Simulation summary

1. zinc-doped GaSe with a dopant concentration of 10^16.5 cm⁻³, grown at 900 °C and anion share 0: VASP (PBEsol with hybrid band edges) log10 of the number of compensating elementary charges per cm³ 17.56, supersaturation in energy terms -0.969 eV
2. GeO2, doped with 10^15 cm⁻³ Al, grown at 1200 °C with anion share 1 and 10^0 bar of hydrogen, annealed at 1000 °C: our DFT code (r2SCAN) (remark: hydrogen from H2 or its compound with the anion, whichever gives it the lower chemical potential; an upper limit) log10 of the number of compensating elementary charges per cm³ 12
3. ZnTe, doped with 10^17 cm⁻³ P, grown at 700 °C with anion share 0.4: our DFT code (r2SCAN) (remark: an upper limit) log10 of the number of compensating elementary charges per cm³ 12
4. lithium-doped SnSe with a dopant concentration of 10^18.64 cm⁻³, grown at 283 °C and anion share 1: our DFT code (r2SCAN) (remark: an upper limit) log10 of the number of compensating elementary charges per cm³ 12
5. Si–5% Ge alloy with boron doping of 10^20.35 cm⁻³, grown at 900 °C under a hydrogen partial pressure of 10^−1 bar and post-annealed at 300 °C: VASP (PBEsol) (remark: an upper limit) log10 of the number of compensating elementary charges per cm³ 12
6. InP, doped with 10^15.5 cm⁻³ Mg, grown at 600 °C with anion share 0.7: HSE (33% exact exchange) defect energies in mass action (remark: an upper limit) log10 of the number of compensating elementary charges per cm³ 12
7. GaAs, doped with 10^18.5 cm⁻³ Be, grown at 600 °C with anion share 0.5 and 10^0 bar of hydrogen: our DFT code (r2SCAN) (remark: an upper limit) log10 of the number of compensating elementary charges per cm³ 12
8. Ge with 25% Si, doped with 10^20.37 cm⁻³ In, grown at 425 °C: our DFT code (r2SCAN) (remark: an upper limit) log10 of the number of compensating elementary charges per cm³ 12
9. doped diamond (C) sample (dopant B, dopant density 10^20.15/cm³, growth temp. 1700 °C): HSE (25% exact exchange, 33% in cubic BN) defect energies in mass action (remark: an upper limit) log10 of the number of compensating elementary charges per cm³ 12
10. WS2, doped with 10^15.6 cm⁻³ C, grown at 900 °C with anion share 1: VASP (PBEsol) (remark: an upper limit) log10 of the number of compensating elementary charges per cm³ 12
11. niobium-doped WS2 with a dopant concentration of 10^20.7 cm⁻³, grown at 1050 °C and anion share 0.87: HSE06 defect energies with mass action (remark: an upper limit) log10 of the number of compensating elementary charges per cm³ 12
12. GaAs with 10% GaP, doped with 10^16.91 cm⁻³ Be, grown at 800 °C with anion share 0.5: our DFT code (r2SCAN) (remark: an upper limit) log10 of the number of compensating elementary charges per cm³ 12
13. 10^19.88 cm⁻³ Ga-doped germanium grown at a temperature of 800 °C: HSE with exchange set by host (25% Si, 33% Ge) (remark: an upper limit) log10 of the number of compensating elementary charges per cm³ 12
14. cadmium-doped GaAs with a dopant concentration of 10^19.1 cm⁻³, grown at 475 °C and anion share 0.7: our DFT code (r2SCAN) (remark: an upper limit) log10 of the number of compensating elementary charges per cm³ 12
15. GaAs grown in a hydrogen ambient (10^−1 bar, 500 °C, anion share 0.5) with Mg at a doping level of 10^16.4 cm⁻³ and given a post-growth anneal at 400 °C: HSE (33% exact exchange) defect energies in mass action (remark: an upper limit) log10 of the number of compensating elementary charges per cm³ 12
16. lithium-doped Cu2O with a dopant concentration of 10^17 cm⁻³, grown at 950 °C and anion share 0: VASP (PBEsol with hybrid band edges) log10 of the number of compensating elementary charges per cm³ 19.06, supersaturation in energy terms -1.04 eV